formula, space group, system, method, remark, maximum local spin moment [μB]
VHfBr6, P-31m, -, HISS, -, 2.648
PbVO2, R-3m, under uniaxial strain of +2% in the [11-20] direction, hybrid DFT (HSE06), -, 1.665
In2CuO4, P4/ncc, on the lattice of Bi2CuO4, r2SCAN+D3(BJ)-ATM, -, 0.631
Fe2CoB2, P2/m, -, hybrid DFT (HSE06), "doubtful: the run may have ended in a false, metastable or unconverged electronic or spin state", 2.896